Calculated properties

## InGaZnO4 quenched into the amorphous state at 3 K ps⁻¹, O atom (bonded to 1 In and 2 Ga at 1.86 to 2.14 Å), defect-free, quenched sample 2
HSE06 on r²SCAN geometries results
remark: such values missed their lab check; a learned potential made the glass
¹⁷O quadrupole coupling constant (C_Q): 5.80 MHz